DFT results

As on Ga's site near the interface of Al2O3 on As-terminated In0.5Ga0.5As(001), 5.5 Å into the In0.5Ga0.5As from interface 1, the upper As-terminated (001) face of In0.5Ga0.5As against Al2O3
functional: TASK
remark: one site in one model; one charge is only metastable; the same calculation in HSE06 missed its lab check
+2/+1 CTL relative to the In0.5Ga0.5As VBM: -0.03 eV